Calculated properties

HSE predicts that interstitial H near SiO₂ on polar Al₀.₂₅Ga₀.₇₅N faces (2.4 Å into amorphous SiO₂ from interface 2, N face (0001̄) of Al₀.₂₅Ga₀.₇₅N against SiO₂, bonded to 1 O at charge +1 and to 1 Ga at charge -1) (remark: one site in one model; its depth differs with its charge; this method missed its lab check; includes rebonding) has a total mass-weighted displacement, +1/-1 of 11.3 amu^½ Å.
DD-r²SCAN gives the (La_Hf + C_O) complex in monoclinic HfO₂ (3-fold Hf-coordinated O site, mean distance 2.08 Å, total magnetic moment 0 μB for q = +3 and 1 μB for q = +2) (remark: it has rearranged away from the named sites) an offset ΔQ of the potential energy curve minima for charge states +3 and +2 of 2.67 amu^½ Å and a largest atomic displacement between the +3 and +2 charge states of 0.19 Å.